Computed values

Within r2SCAN on r2SCAN+rVV10 geometries, a freestanding (010)-oriented HfO2 thin film 6 cation layers thick, cut from the ferroelectric orthorhombic Pca2_1 phase (polar axis c, 2×1 cell, bare, doped with 2 Al for Hf and 1 O vacancy per 53 Å² cell, dopants in the second cation layer at the face with the higher vacuum level before doping) (remark: the same calculation in r2SCAN+rVV10 missed its lab check; the doped film is only metastable with the dopants in the middle) is found to have a segregation energy E_seg relative to the slab centre (negative = favourable) of -0.155 eV per Al.